1. AsBeCs (C2/m, #12): r2SCAN+rVV10 hole effective mass along [010] 0.15 mₑ, valence-band hole effective mass at an angle of 6° to the reciprocal axis c* 17 mₑ
2. GeB3 (Imma): r2SCAN hole effective mass along the c axis 0.58 mₑ, effective mass of holes in the a direction 1.2 mₑ, hole effective mass along [010] 1.6 mₑ
3. CF2SmTb (P3m1, #156): r2SCAN valence-band hole effective mass within the ab plane 1.8 mₑ, hole effective mass along the c axis 11 mₑ
4. Al2H3O7V (C2/m, #12): r2SCAN hole effective mass along [010] 2.1 mₑ, effective hole mass along a direction 4° from the a axis 2.6 mₑ, valence-band hole effective mass at an angle of 4° to the reciprocal axis c* 31 mₑ